Cd2SrO3 (P-3m1) | PET-OMAD-S (machine-learned potential) | elastic tensor component C<sub>44</sub> 39.49 GPa | Hill-averaged Poisson ratio 0.342 | longitudinal sound speed in the polycrystalline material 4.894 km s⁻¹ | S-wave velocity of the polycrystalline material 2.401 km s⁻¹ | Debye temperature from elastic constants 332.7 K